Calculated properties

formula; space group; functional; average Bader volume per Na atom [Å³]; average Bader volume per I atom [Å³]; average Bader volume per O atom [Å³]
sodium iodate (NaIO₃); Pnma; r²SCAN; 8.2; 17.1; 16.2